Computed values

Calculations on chalcopyrite ZnGeP2 with HSE06 yield a computed smallest direct band-gap energy Eg,dir of 2.04 eV. As measured, it has a smallest direct gap of 2.34 eV (chalcopyrite, 298 K, at Gamma).
With r2SCAN+U, we obtain for Mn6CrO7 in C2/m a V/N of 10.9 Å³/atom.
With r2SCAN+U, we obtain for NiCr3O6 in I41/amd (remark: the magnetic order is undecided) a maximum atomic magnetic moment μ_max of 2.31 μ_B, a magnetisation μ0M of 0.65 T, a magnitude of the spin polarization at the Fermi level of 100 % and an energy change from FM to the most stable non-FM ordering of -34 meV per magnetic atom.
Calculations on Au2Ga2SiO4 in R-3 with r²SCAN yield a mass per unit volume of 6.88 g/cc, an energy relative to the most stable decomposition products of 228 meV atom⁻¹, a cohesive energy of 4.76 eV per atom and a DOS at EF of 0.07 per eV per atom.